GaN, Zn–Mn complex (Zn_Ga–Mn_Ga), charge -1, spin 2, about Cs symmetry, nucleus: Ga with 4 N at 1.93 to 1.95 Å, 3.21 Å from the atom with the most spin, mean of 2 alike; r²SCAN on HSE06 geometries (remark: the isotropic part lacks core polarization; in a test radical the isotropic part was over 25% off the all-electron value); gallium-69 contact hyperfine constant 17.0 MHz; dipolar hyperfine coupling T(⁶⁹Ga) (A∥ = A_iso + 2T) 0.83 MHz
vitreous As2Se3, reaction As-As + HCl → As-Cl + H-As of one molecule with one As-As bond, at one 2.53 Å bond picked for a low product, with the attacked As bonded to 2 Se and 1 As, and the leaving As to 1 Se and 2 As at angles of 85° and 95° to the bond; r²SCAN on r²SCAN+rVV10 geometries (remark: barely checked against measurements; a learned potential made the glass; probably about 0.2 eV too low, to judge by coupled cluster on molecules); transition-state energy relative to the gas-phase molecule and pristine glass 1.71 eV; energy barrier relative to the most stable pre-reaction complex at the bond 1.40 eV